Calculated properties

Within HISS, interstitial O near the a-Al₂O₃/a-InGaZnO₄ interface (1.5 Å deep in amorphous InGaZnO₄ measured from interface 2, 0 state with 1 Al and 1 O neighbours, -2 state with 1 Al and 2 In neighbours) (remark: one site in one model; a metastable level in HSE06; not converged with the cell's size; the same calculation in HSE06 missed its lab check) is found to have an Et − Ev (0/-1), a-InGaZnO₄ of 2.19 eV.
interstitial O near the a-SiO₂/a-InGaZnO₄ interface (site 4.7 Å into a-InGaZnO₄ as measured from interface 1, bonding partners 1 In + 1 O + 1 Zn and 1 Ga + 1 In + 1 Zn in charge states +2 and -2, respectively) was studied in HISS (remark: one site in one model; a metastable level in HSE06; the glass itself may hold the carrier; not converged with the cell's size; the same calculation in HSE06 missed its lab check), where its Et − Ev (0/-1), a-InGaZnO₄ equals 3.23 eV.
Within TASK, the oxygen vacancy with 2 adjacent Hf replaced by 2 Al near the interface between amorphous HfO₂ and amorphous InGaZnO₄ (within non-crystalline HfO₂, 5.7 Å from interface no. 1) (remark: one site in one model; a metastable level in HSE06; the defect moves or rebonds away from this site; includes a wider rearrangement of the stack; the same calculation in HSE06 missed its lab check) is found to have an Et − Ev (+2/+1), a-InGaZnO₄ of 1.09 eV.